We ran PET-MAD-S 1.6 (machine-learned potential) on Sr₂AuP [No. 225] (remark: without LO-TO splitting) and found that its highest zone-center phonon frequency is 159 cm⁻¹. When Pt₈Ni₂ZnHg [No. 139] is calculated with DFT (r2SCAN), the volume is 15 Å³ per atom. We ran DFT (r2SCAN) on BeCd₃Se₂Te₂ [No. 25] (remark: doubtful) and found that its mean electronic relative permittivity is 6.958 and its long-wavelength refractive index (mean over directions) is 2.638. We ran PET-OMat-S (machine-learned potential) on GeSi2 [P-3m1] (+1.5% biaxial strain in the (0001) plane) and found that its volume is 22 Å³ per atom. When Ba₂SrH₃O₃Br₃ [No. 146] is calculated with MACE-MPA-0 (machine-learned potential), the volume is 22 Å³ per atom. We ran PET-MAD-S 1.6 (machine-learned potential) on Cu4Si [Im-3m] and found that its longitudinal speed of sound in a polycrystal is 4.978 km/s, its transverse speed of sound in a polycrystal is 2.464 km/s and its elastic Debye temperature is 335.3 K. When Nb₂Pt [No. 140] (on the lattice of Nb2Co) is calculated with HSE12, the theoretical band gap is 0.0 eV. When unstrained Nb2Pt (P42/mnm) is measured, the band gap is 0 eV (a metal, no gap). We ran GFN1-xTB (tight binding) on C [No. 166] (+1.2% uniaxial strain along [0001]) (remark: doubtful: the k-mesh, or the interpolation on it, may be too coarse; without LO-TO splitting) and found that its highest zone-center phonon frequency is 1515 cm⁻¹. Measurements on unstrained C (diamond, Fd-3m) find a highest zone-centre phonon of 1332 cm⁻¹ (single crystal, T2g, Raman).